a-La2O3/a-SiO2 interface with a nearby oxygen vacancy, 2.2 Å from interface 2 on the amorphous La2O3 side, bonded to 4 La atoms, E_F at the valence-band top of amorphous La2O3, relative to molecular O2 by HSE06 (remark: one site in one model; a nearby site is lower; a lower state of another sort isn't counted; not checked against measurements) => formation energy (charge +1) 2.38 eV
interstitial hydrogen near the interface of a HfO2 layer on Ga-terminated GaAs(001), 0.7 Å into the amorphous HfO2 from interface 2, the lower cation-terminated (001) face of GaAs against HfO2, bonded to 1 O at charge +1, bonded to 1 O at charge -1, Fermi level at the VBM of GaAs, against H2 molecules by r²SCAN (remark: one site in one model; the H stays a proton, with its electrons on the stack's own atoms; not checked against measurements) => formation energy (charge 0) 0.42 eV, formation energy (charge -1) 1.44 eV
an interstitial N2 molecule in amorphous In-Ga-Zn oxide (In:Ga:Zn = 5:1:6), at a site beside a void where it rests at charge 0 as an N2 molecule, with N bonded to no metal, and N bonded to Zn at 2.44 Å, Fermi level at the conduction band minimum, against N2 gas by HISS (remark: a learned potential made the glass; not checked against measurements; without dispersion; one site in one model; includes a lasting rearrangement of the glass) => formation energy (charge 0) 1.30 eV
extra hydrogen atom in an interstitial position near the Al2O3/SiC(0001) boundary (4H polytype), 2.4 Å into the amorphous Al2O3 from interface 2, the C face, (000-1), of 4H-SiC against Al2O3, bonded to 1 O at charge +1, bonded to 2 Al at charge -1, Fermi level at the VBM of 4H-SiC, against H2 molecules by r²SCAN (remark: one site in one model; its depth differs with its charge; not checked against measurements) => formation energy (charge +1) -0.96 eV, formation energy (charge -1) 1.67 eV
CH2CH2OH coadsorbed with acac on Ru(0001) (acac preadsorbed at 2.5 nm⁻²), 1.59 nm² cell, acac: acetylacetonate by r2SCAN+rVV10//rev-vdW-DF2 (remark: the same calculation in rev-vdW-DF2 missed its lab check on clean surfaces) => formation energy (against CH4(g), H2O(g) and H2(g)) 1.80 eV
H_i near the Si3N4/GaN(1-100) interface, 0.8 Å into the amorphous Si3N4 from interface 2, bonded to 1 N at charge +1, bonded to 1 Ga + 1 Si at charge -1, Fermi level at the VBM of GaN, against H2 molecules by r²SCAN (remark: one site in one model; not checked against measurements) => formation energy (charge +1) -2.05 eV, formation energy (charge 0) 2.28 eV, formation energy (charge -1) 3.50 eV
CCH2CH2C adsorbed on Ir(111) precovered with 3.9 N per nm², 1.03 nm² cell by r2SCAN+rVV10//rev-vdW-DF2 (remark: the same calculation in rev-vdW-DF2 missed its lab check on clean surfaces) => formation energy (against CH4(g) and H2(g)) 3.77 eV, change in adsorption energy from the clean surface (positive if weaker) 0.85 eV
interstitial O in amorphous Ga-Zn oxide (Ga:Zn = 5:1), mean over sites, Fermi level at the conduction band minimum, against ½O2 by r²SCAN (remark: a learned potential made the glass; not checked against measurements, and a related check on crystals missed) => formation energy (charge 0) 1.00 eV, formation energy (charge -2) -1.93 eV
missing arsenic atom near the interface of In0.5Al0.5As coherently grown on In0.5Ga0.5As(001), 2.2 Å into the In0.5Al0.5As from interface 1, at a site bonded to 2 Al + 2 In, Fermi level at the VBM of In0.5Ga0.5As, against grey As by r²SCAN (remark: one site in one model; includes a wider rearrangement of the stack; not checked against measurements) => formation energy (charge -2) 4.84 eV
Si vacancy near the interface of a HfO2/SiO2 stack on Si(110), 4.4 Å into the Si from interface 4, the lower (110) face of Si against SiO2, at a site bonded to 4 Si, Fermi level at the VBM of Si, against Si by r²SCAN (remark: one site in one model; a nearby site is lower; a lower state of another sort isn't counted; a broken-symmetry spin state; not checked against measurements) => formation energy (charge 0) 3.74 eV
interstitial O near the interface of ZrO2/SiO2 on Si(001), 0.2 Å into the amorphous SiO2 from interface 3, the second interface of SiO2 with ZrO2, bonded to 1 O + 2 Zr at charge 0, bonded to 2 Zr at charge -2, Fermi level at the VBM of Si, against O2 molecules by HISS (remark: one site in one model; not checked against measurements) => formation energy (charge 0) 0.92 eV
Al(N(CH3)2)Br adsorbed on Al-terminated D023-ZrAl3(110) by RPBE//rev-vdW-DF2 (remark: the same calculation in rev-vdW-DF2 missed its lab check) => formation energy (against Al(s), HBr(g), CH4(g), NH3(g) and H2(g)) -0.10 eV